DFT results

We ran r2SCAN+D3(BJ) on Bi-V and found that its compression modulus is 60 GPa. When Bi (R-3m) is measured, the bulk modulus is 30 GPa. We ran PET-OMAD-S+D3(BJ) (machine-learned potential) on ZnSiN2 (R3m) and found that its compression modulus is 191 GPa. When WCr2B3 (C2/m) is calculated with SevenNet-0 (machine-learned potential), the compression modulus is 317 GPa. We ran rigid-ion Morse (force field) on cubic Ge1 O4 Ti1 (F-43m) (cell parameters taken from GeSiO4) and found that its compression modulus is 193 GPa. We ran PET-OMat-S+D3(BJ) (machine-learned potential) on rhombohedral Na3 S3 Sb1 (R3c) and found that its compression modulus is 29 GPa. When TiSiS4 (P-4m2) is calculated with SevenNet-l3i5+D3(BJ) (machine-learned potential), the compression modulus is 27 GPa. When tetragonal N3 Nb1 Ta1 Ti1 (I4mm) is calculated with SevenNet-l3i5 (machine-learned potential), the compression modulus is 308 GPa. We ran SevenNet-l3i5 (machine-learned potential) on monoclinic ordered Hf0.5Zr0.5N (Cm) and found that its compression modulus is 252 GPa. When rhombohedral Nb3 Re1 S8 (R3m) is calculated with GFN1-xTB (tight binding), the compression modulus is 68 GPa. When Ga5P2As2Sb (Imm2) (on the lattice of Al5P2As2Sb) is calculated with PET-MAD-S 1.6 (machine-learned potential), the compression modulus is 62 GPa. We ran PET-OMat-S (machine-learned potential) on MnP-type CrP (Pnma) and found that its compression modulus is 162 GPa. When W2MoGe2Si4 (Cm) is calculated with PET-OMAD-S (machine-learned potential), the compression modulus is 200 GPa.